Calculations on a Pca2_1 HfO$_{2}$ (111) slab in vacuum (6 cation layers) (c-polarized, +P face with 1 extra OH⁻ and −P face with 1 extra H⁺, doped 2 Al for Hf with 1 O vacancy per 45 Å² cell, dopants at the +P surface) with r2SCAN+rVV10 (remark: this method missed its lab check; includes a lasting rearrangement of the host; the doped film is only metastable with the dopants in the middle) yield a segregation energy relative to the film center (negative = favorable) of -0.990 eV per Al.
Calculations on a free-standing (101) film of 6 cation layers cut from anatase (I41/amd) TiO2 (2×1 cell, bare, doped with 1 Al for Ti and 1 F for O per 39 Å² cell, dopants in the second cation layer) with r2SCAN on r2SCAN+rVV10 geometries (remark: the same calculation in r2SCAN+rVV10 missed its lab check) yield a segregation energy relative to the film center (negative = favorable) of -0.047 eV per Al.